Formula & Space group & Functional & Magnetic moment [Bohr magnetons per atom] \\
\hline
Y4Sc3S8 & C2/m & r²SCAN & 0.00 \\
Sr3WN4 & Pmn2_1 & r2SCANh & 0.00 \\
TlZn8Te6Se3 & P1 & r2SCAN+rVV10 & 0.00 \\
MgC2O4 & P2_1/c & r²SCAN & 0.00 \\
TaFeCo2 & P4/mmm & r²SCAN & 1.64 \\
Sc2CuC2 & I4/mmm & r²SCAN & 0.00 \\
KNa7Pt8As8S16 & P1 & r2SCAN+rVV10 & 0.00 \\
Cu2GaAlO4 & C2/m & r²SCAN & 0.00 \\
ScCu2Si2 & I4/mmm & LDA & 0.00 \\
In2Zr8N9 & P-6m2 & r²SCAN & 0.00 \\
AgMo2O6 & Pm & r²SCAN & 0.00 \\
CsNi27Ge9Te18 & R3m & r2SCAN+rVV10 & 0.00 \\